{"formula": "Sr2HgO2Cl2", "sg": "C2/m, #12", "case": "under biaxial strain of -0.5% in the (001) plane", "xc": "DFT (r2SCAN)", "lowest optical phonon at the zone centre (negative if imaginary) [cm⁻¹]": 39.93, "mean electronic relative permittivity": 3.334, "long-wavelength refractive index (mean over directions)": 1.826}
{"formula": "KAuSe", "sg": "Cmcm, #63", "xc": "DFT-PBEsol", "remark": "without LO-TO splitting", "highest zone-center phonon frequency [cm⁻¹]": 237}
{"formula": "Sr2ThLi2S5", "sg": "C2/m, #12", "xc": "DFT-PBEsol", "remark": "without LO-TO splitting", "highest zone-center phonon frequency [cm⁻¹]": 408}
{"formula": "L12 Ag3In", "case": "uniaxial strain ε = -0.5% along [111]", "xc": "WC", "density of states within about 0.2 eV of the Fermi level [states/eV per atom]": 0.298, "mean Fermi velocity [10⁵ m/s]": 12.22}
{"formula": "Cu2SiS2Te", "sg": "Imm2, #44", "xc": "DFT-PBEsol", "remark": "doubtful", "static dielectric constant": 12.3}
{"formula": "SrNiAuZn2", "sg": "Cmcm, #63", "xc": "WC", "remark": "doubtful", "density of states within about 0.2 eV of the Fermi level [states/eV per atom]": 0.539}
{"formula": "MgLaCuP2", "sg": "P3m1, #156", "case": "under biaxial strain of -1.6% in the (11-20) plane", "xc": "PBEsol+D3(BJ)", "energy relative to the unstrained cell [meV/atom]": 5.687, "mean in-plane stress, positive in tension [GPa]": -2.983}
{"formula": "CaF2", "sg": "Fm-3m", "case": "+2.25% shear strain between [110] and [001]", "xc": "vdW-DF3-opt1", "lowest optical phonon at the zone centre (negative if imaginary) [cm⁻¹]": 251.2}
{"formula": "NiRhAl3", "sg": "Cmcm", "xc": "hybrid DFT (HSE06)", "computed band gap [eV]": 0.00}
{"formula": "ZrRhPdAl", "sg": "F-43m, #216", "xc": "DFT (r2SCAN)", "density of states within about 0.2 eV of the Fermi level [states/eV per atom]": 0.639, "mean Fermi velocity [10⁵ m/s]": 4.239, "Drude plasma energy (mean over directions) [eV]": 4.309, "resistivity times mean free path, ρλ (mean over directions) [10⁻¹⁶ Ω m²]": 11.48}
{"formula": "GeSiO4", "sg": "Cmmm, #65", "case": "[001]–[100] shear strain: +3%", "xc": "DFT (r2SCAN)", "energy relative to the unstrained cell [meV/atom]": 5.592, "shear stress [GPa]": 6.966}
{"formula": "Cd3MnSe4", "sg": "R3m", "xc": "DFT-PBEsol", "remark": "not the ground state", "volume [Å³ per atom]": 27.1}
{"formula": "Sr4PtPd", "sg": "P-1, #2", "xc": "DFT (r2SCAN)", "density of states within about 0.4 eV of the Fermi level [states/eV per atom]": 0.470}
{"formula": "Ni3Cu", "sg": "R-3m, #166", "xc": "PBEsol+SOC", "net magnetic moment [μB per atom]": 0.39}
{"formula": "Ra2LuBiO6", "sg": "C2/m, #12", "case": "with the lattice vectors of Ra2LaBiO6", "xc": "DFT (r2SCAN)", "remark": "without LO-TO splitting", "highest zone-center phonon frequency [cm⁻¹]": 570}
{"formula": "V2RhGa", "sg": "P4/mmm, #123", "xc": "PBEsol+SOC", "remark": "doubtful", "mean Fermi velocity [10⁵ m/s]": 2.963}